Simulation summary

crystal  space group  theory  result
cesium indium tin bromide (CsInSnBr4)  I4mm  r²SCAN + SOC  valence-band spin splitting Δ_v 11 meV; spin splitting Δ_CB 17 meV; k-linear conduction-band spin-splitting coefficient 0.69 eV Å
rubidium strontium thorium sulfide (Rb2SrThS4)  P2/m  r²SCAN + SOC  valence-band spin splitting Δ_v 0.00 meV; valence-band spin-splitting coefficient α 0.00 eV Å; spin splitting Δ_CB 0.00 meV; k-linear conduction-band spin-splitting coefficient 0.00 eV Å
tetragonal perovskite SrCsCl3  -  r²SCAN + SOC  valence-band spin splitting Δ_v 0.00 meV; valence-band spin-splitting coefficient α 0.00 eV Å; spin splitting Δ_CB 0.00 meV; k-linear conduction-band spin-splitting coefficient 0.00 eV Å
SrCdB2O5  C2/c  r²SCAN + SOC  valence-band spin splitting Δ_v 0.00 meV; valence-band spin-splitting coefficient α 0.00 eV Å; spin splitting Δ_CB 0.00 meV; k-linear conduction-band spin-splitting coefficient 0.00 eV Å
MgBa3Sb2O9  P-3m1  r²SCAN + SOC  valence-band spin splitting Δ_v 0.00 meV; valence-band spin-splitting coefficient α 0.00 eV Å; spin splitting Δ_CB 0.00 meV; k-linear conduction-band spin-splitting coefficient 0.00 eV Å
cadmium telluride (CdTe)  Pmmn  r²SCAN + SOC  valence-band spin splitting Δ_v 0.00 meV; valence-band spin-splitting coefficient α 0.00 eV Å; spin splitting Δ_CB 0.00 meV; k-linear conduction-band spin-splitting coefficient 0.00 eV Å
HgH4TeO6  Pna21  r²SCAN + SOC  valence-band spin splitting Δ_v 7 meV; spin splitting Δ_CB 0.00 meV
potassium actinium tin sulfide (KAcSnS4)  P21/m  r²SCAN + SOC  valence-band spin splitting Δ_v 0.00 meV; valence-band spin-splitting coefficient α 0.00 eV Å; spin splitting Δ_CB 0.00 meV; k-linear conduction-band spin-splitting coefficient 0.00 eV Å
calcium protactinium selenide (CaPa2Se6)  C2/m  r²SCAN + SOC  valence-band spin splitting Δ_v 0.00 meV; valence-band spin-splitting coefficient α 0.00 eV Å; spin splitting Δ_CB 0.00 meV; k-linear conduction-band spin-splitting coefficient 0.00 eV Å
SrCaSn2O6  Pmn21  r²SCAN + SOC  valence-band spin splitting Δ_v 0.00 meV; spin splitting Δ_CB 0.00 meV
C8H12Cl2N6O4  C2/c  r²SCAN + SOC  valence-band spin splitting Δ_v 0.00 meV; valence-band spin-splitting coefficient α 0.00 eV Å; spin splitting Δ_CB 0.00 meV; k-linear conduction-band spin-splitting coefficient 0.00 eV Å
Rb2AsI5  I4mm  r²SCAN + SOC  valence-band spin splitting Δ_v 190 meV; valence-band spin-splitting coefficient α 1.1 eV Å; spin splitting Δ_CB 0.00 meV; k-linear conduction-band spin-splitting coefficient 0.08 eV Å